## BaCoO2 (Cmme, #67)
DFT-PBEsol results
longest Ba bond length in the first coordination shell: 3.245 angstrom

## Ba4Sn3Ge9 (Cm), +1.6% uniaxial strain along [001]
DFT-r2SCAN results
longest Ba bond length in the first coordination shell: 4.348 angstrom
average transverse strain: -0.413 %